First-principles data

formula  symmetry  system  method  remark  result
MoC  P-6m2  Mn migration by the vacancy mechanism, on Mo's site, paired with a vacancy of Mo  RPBE on r2SCAN geometries  not checked against measurements  binding energy of the solute–vacancy pair (positive values mean binding) 0.10 eV
gaseous AlF(OH)  -  name: fluoro(hydroxo)aluminium  binary-encounter-Bethe (BEB) theory on G0W0 levels//ωB97X-D3(BJ)  not checked against measurements  electron ionization (EI) cross-section peak energy 85 eV